First-principles data

Crystal; Space group; System; Method; Remark; Result
(101) surface of α-cristobalite SiO2 with a single-silanol density of 4.9 nm⁻²; -; "N atom (in C8H24N4O3Ta; bonded to 2 C and Ta; accepting an H bond from O; N-C 1.46 Å, N-Ta 1.99 Å) of the adsorbed product of the step O-Ta(NMe2)4* + O3 → O-Ta(NMe2)3(NMeCH2-OOOH)* (earlier: Ta(NMe2)5 binds at O-H and loses NMe2 as HNMe2), areal coverage of 0.61 per square nanometer"; r2SCAN on r2SCAN+rVV10 geometries; the product may have lower forms; "N Bader charge (ground state) -1.28 e; Bader atomic charge q(N) in the core-hole final state, hole charge counted -1.19 e; increase in the adsorbate's Bader electron population with the core hole (an overestimate of the charge transfer) 0.13"
beta-silicon nitride; -; Au on the Si site (AuSi), charge -3, atom: N with 2 Si at 1.62 Å and 1 Au at 2.46 Å, 2.5 Å from the defect; r2SCAN; -; "net Bader charge on N in the ground state -2.18 e; Δq_Bader(N) relative to the pristine bulk 0.13 e"
wurtzite AlN; P63mc; S on N's site next to a vacancy of N, charge -2, atom: N with 4 Al at 1.84 to 2.07 Å, 3.1 Å from the defect; r2SCAN; leaves out electrons in basins with no nucleus; "net Bader charge on N in the ground state -2.41 e; Δq_Bader(N) relative to the pristine bulk -0.01 e"